crystal; space group; system; theory; remark; result
InGaZnO₄ (indium gallium zinc oxide); P2/m; zinc-on-gallium antisite defect (ZnGa), cation-ordered cell, minimum-energy defect configuration for every charge state; HSEsol; not checked against measurements; relaxation volume (charge 0) 2.8 Å³
pristine Ir(111); -; "surface Ir atom (bonded to 9 Ir, and to Mo of the adsorbate; level with the adsorbate-free surface's top heavy atom) beside intact adsorbed MoCl5, adsorbed at a surface density of 0.98 × 10¹⁴ per cm²"; r²SCAN on r²SCAN+rVV10 geometries; may be in another magnetic state; "Bader charge of Ir (ground state) -0.16 e; Bader charge of Ir (with the core hole, counting its charge) -0.32 e"
Sn-doped orthorhombic Pbcn Hf₀.₅Zr₀.₅O₂ with 12.5% of cation sites doped; -; σ = 0, single SQS configuration, Hf₁₄Zr₁₄Sn₄O₆₄; r²SCAN+rVV10; not checked against measurements; computed band gap (counting any defect levels) 4.67 eV
OSiO(ads) → SiO(ads) + O(ads) on Si-terminated tetragonal MoSi₂(112); -; -; harmonic transition-state theory on RPBE//rev-vdW-DF2; the surface itself rearranges; "log10 of the forward rate constant in s⁻¹ (200 °C) -0.5; log10 of the forward rate constant in s⁻¹ (300 °C) 1.9; log10 of the forward rate constant in s⁻¹ (400 °C) 3.6; log10 of the backward rate constant in s⁻¹ (300 °C, per site at unit coverages) 8.5"